First-principles data

Within HSE, the Cr_i–Ga_Si pair in Si-I (charge 0, spin 5/2, about C3v symmetry, nucleus: Si with 3 Si at 2.34 to 2.39 Å, 1 Ga at 2.47 Å and 1 Cr at 2.74 Å, 2.74 Å from the atom with the most spin, mean of 3 alike) is found to have a net spin on the atom (in its Voronoi cell) of 0.054 electrons, a net s spin on the atom (in its PAW sphere) of -0.001 electrons, a net p spin on the atom (in its PAW sphere) of 0.008 electrons and a net d spin on the atom (in its PAW sphere) of 0.004 electrons.